* gaseous SiF4(PMe3)⁺, doublet, in loosely held pieces, cation of: tetrafluoro(trimethylphosphine)silicon: ωB97X-D3(BJ) shortest d(Si–F) 1.557 Å, silicon–phosphorus distance 3.916 Å